{"compound": "low-density amorphous structure of InGaZnO4 at 4.75 grams per cubic centimetre", "system": "O atom (bonded to 1 In, 1 Ga and 1 Zn; 3.97 Å from the defect) at an O vacancy holding one H (charge +1; as H on metal; the missing O was bonded to 1 In, 1 Ga and 1 Zn; nearest metals In at 2.0 Å, Zn at 2.0 Å, Ga at 3.4 Å, In at 3.6 Å and Zn at 4.1 Å)", "method": "HSE06 on r²SCAN geometries", "remark": "such values missed their lab check; a learned potential made the glass", "nuclear quadrupole coupling constant C_Q of ¹⁷O [MHz]": -6.14}
{"compound": "model SiOCH: methylated a-SiO2, 2.8 Si-CH3 nm⁻², 1.4 OH nm⁻²", "system": "reaction [C2H3O2]* + Hf(NMe2)4 → NMe2* + [C2H3O2]Hf(NMe2)3 (Hf(NMe2)4 = tetrakis(dimethylamido)hafnium) at a full inhibitor layer of acetic acid (bound by AcOH + OH* → C2H3O2* + H2O; 0.7 per nm²), in-plane cell area 1.45 nm², pressure of the gas 10 Pa", "method": "transition-state theory on ωB97M-V//r²SCAN+rVV10", "remark": "not checked against measurements; a higher saddle may lie on the way; an unconfirmed saddle; one patch of a glass that a learned potential made; the by-product is still bonded; the slab may have a lower form; with estimated vibrations", "log10 of net reaction events per site per second at 150 °C, disregarding competing reactions": -7.6, "log10 of net reaction events per site per second at 250 °C, disregarding competing reactions": -7.2, "log10 of net reaction events per site per second at 350 °C, disregarding competing reactions": -6.9}